Task: estimate the r2SCAN result for Sr$_{3}$Ca$_{2}$Zn$_{2}$ (space group C2/m).
Answer: ⟨q$_{Bader}$⟩(Sr) 1.03 e, ⟨q$_{Bader}$⟩(Ca) 0.93 e and ⟨q$_{Bader}$⟩(Zn) -2.47 e

Task: estimate the r2SCAN result for Mg$_{2}$RuZn$_{3}$ (space group R$\bar{3}$m).
Answer: ⟨q$_{Bader}$⟩(Mg) 1.56 e, ⟨q$_{Bader}$⟩(Ru) -1.88 e and ⟨q$_{Bader}$⟩(Zn) -0.41 e

Q: What does r2SCAN give for Fe$_{3}$Co$_{4}$Ge$_{2}$ (space group P$\bar{3}$m1)?
A: The ⟨q$_{Bader}$⟩(Fe) is 0.32 e, the ⟨q$_{Bader}$⟩(Co) is -0.16 e and the ⟨q$_{Bader}$⟩(Ge) is -0.17 e.

Task: estimate the r2SCAN result for ordered BaMg$_{1.5}$Zn$_{0.5}$Sn$_{2}$ (space group P$\bar{4}$m2).
Answer: ⟨q$_{Bader}$⟩(Ba) 1.23 e, ⟨q$_{Bader}$⟩(Mg) 1.44 e, ⟨q$_{Bader}$⟩(Zn) -0.04 e and ⟨q$_{Bader}$⟩(Sn) -1.69 e

Task: estimate the r²SCAN+U result for CuCoFeF$_{6}$ (space group P4$_{2}$nm).
Answer: ⟨q$_{Bader}$⟩(Cu) 1.36 e, ⟨q$_{Bader}$⟩(Co) 1.56 e, ⟨q$_{Bader}$⟩(Fe) 1.70 e and ⟨q$_{Bader}$⟩(F) -0.77 e

Q: What does r2SCAN give for ordered Hf$_{0.5}$Zr$_{2.5}$In (space group Pbam)?
A: The ⟨q$_{Bader}$⟩(Hf) is 0.29 e, the ⟨q$_{Bader}$⟩(Zr) is 0.52 e and the ⟨q$_{Bader}$⟩(In) is -1.45 e.

Q: What does r2SCAN give for tetragonal U$_{3}$Si?
A: The ⟨q$_{Bader}$⟩(U) is 0.34 e and the ⟨q$_{Bader}$⟩(Si) is -1.02 e.

Q: What does r²SCAN+rVV10 give for C$_{13}$H$_{10}$N$_{2}$O$_{3}$ (space group P$\bar{1}$)?
A: The ⟨q$_{Bader}$⟩(C) is 0.36 e, the ⟨q$_{Bader}$⟩(H) is 0.15 e, the ⟨q$_{Bader}$⟩(O) is -1.18 e and the ⟨q$_{Bader}$⟩(N) is -1.30 e.

Q: What does r2SCAN give for MgCo$_{4}$Al$_{8}$ (space group I4/mmm)?
A: The ⟨q$_{Bader}$⟩(Mg) is 1.63 e, the ⟨q$_{Bader}$⟩(Co) is -2.84 e and the ⟨q$_{Bader}$⟩(Al) is 1.22 e.

Q: What does r²SCAN+rVV10 give for B$_{2}$S$_{3}$ (space group R$\bar{3}$c)?
A: The ⟨q$_{Bader}$⟩(B) is 1.75 e and the ⟨q$_{Bader}$⟩(S) is -1.17 e.

Task: estimate the r²SCAN+rVV10 result for CsB$_{5}$O$_{6}$(OH)$_{4}$·2H$_{2}$O (space group C2/c).
Answer: ⟨q$_{Bader}$⟩(Cs) 0.92 e, ⟨q$_{Bader}$⟩(H) 0.64 e, ⟨q$_{Bader}$⟩(B) 2.43 e and ⟨q$_{Bader}$⟩(O) -1.52 e

Task: estimate the r2SCAN result for LaIrPdSb$_{2}$ (space group P4/nmm).
Answer: ⟨q$_{Bader}$⟩(La) 1.62 e, ⟨q$_{Bader}$⟩(Ir) -1.29 e, ⟨q$_{Bader}$⟩(Pd) -0.62 e and ⟨q$_{Bader}$⟩(Sb) 0.14 e